First-principles data

Task: estimate the HSE06 result for Mg2STe [P3m1] (+1.5% biaxial strain in the (0001) plane).
Answer: theoretical lowest direct band-gap energy E_dir 2.438 eV, strain energy Es 3.007 meV atom⁻¹ and avg. in-plane stress (+ = tension) 1.108 GPa